compound; symmetry; system; functional; remark; result
MnSnTaS6; P3m1; -; HSE; doubtful: it includes the strain energy of another functional's geometry; formation energy -0.67 eV atom⁻¹
HfZrPdZn; P4mm; -; optB88-vdW; -; volume 18.6 Å³ per atom
cubic V₇Ge; Pm3̄; -; PET-OMat-S (machine-learned potential); -; lowest ω_opt(Γ) (< 0 if imaginary) 144.2 cm⁻¹
trigonal Ca₂YS₃; P3̄m1; -; GGA-PBEsol; -; bulk modulus B0 74 GPa
monoclinic Cd₂SbAsS₄Br₂; Cm; -; MACE-MPA-0 (machine-learned potential); -; highest Γ-point phonon frequency of the simulation cell 345.3 cm⁻¹
Ca2PI; R-3m; -; GGA-PBEsol; -; bulk modulus B0 37 GPa
tetragonal Al₂BSb₃; I4̄m2; -; GGA-PBEsol; doubtful: the gap is so narrow that the bands may be crossed or inverted; calculated lowest direct band-gap energy E_dir 0.073 eV
rhombohedral MgSnSe₂; R3̄m; under an applied pressure of 2 GPa; r²SCAN; -; "cell length a 4.016 Å; c 40.06 Å; calculated density 5.359 g/cm^3; average nearest-neighbor distance 2.825 Å; avg. NN distance at the Se site (6 neighbors) 2.860 Å"